DFT results

## clean TiN(100) surface, surface Ti atom (bonded to 5 N, and to O of the adsorbate; 0.1 Å below the adsorbate-free surface's top heavy atom; one of 3 alike) beside intact adsorbed tricarbonyl(1,3-cyclohexadiene)ruthenium, coverage = 0.86/nm2
r2SCAN+rVV10 results
minimum Ti–N bond length: 2.03 Å
maximum bond distance r<sub>max</sub>(Ti–N): 2.12 Å
Ti–O bond length to the adsorbate: 2.45 Å